formula & space group & case & method & remark & result \\
\hline
VRuAgAu & Pmmm & - & DFT (PBEsol) & doubtful & mean Fermi velocity 2.742 10⁵ m/s \\
Ti2Rh & I4/mmm & (001) biaxial strain, ε = -1.2% & HSE06 hybrid DFT & - & mean Fermi velocity 5.628 10⁵ m/s; energy relative to the unstrained cell 4.438 meV/atom; mean in-plane stress, positive in tension -3.966 GPa \\
CrB-type strontium monosilicide & Cmcm & - & r2SCAN meta-GGA & doubtful & mean Fermi velocity 3.852 10⁵ m/s \\
YRhC2 & Amm2 & ε_[010] = +1%, uniaxial & LDA+SOC & doubtful & mean Fermi velocity 3.524 10⁵ m/s \\
MgGa3 & Pm-3m & - & AM05 & doubtful & mean Fermi velocity 12.21 10⁵ m/s \\
TiAl3 & Pmmm & - & SCAN & doubtful & mean Fermi velocity 4.206 10⁵ m/s \\
VRh2Pt & P4/mmm & - & r2SCAN meta-GGA & - & mean Fermi velocity 3.345 10⁵ m/s; Drude plasma energy (mean over directions) 5.021 eV; Drude plasma energy (in the basal plane) 5.097 eV; Drude plasma energy (along c) 4.867 eV; resistivity times mean free path, ρλ (mean over directions) 8.601 10⁻¹⁶ Ω m²; resistivity times mean free path, ρλ (in the basal plane) 8.430 10⁻¹⁶ Ω m² \\
In2PtAg & P4/mmm & - & r2SCAN+SOC & doubtful & mean Fermi velocity 8.607 10⁵ m/s \\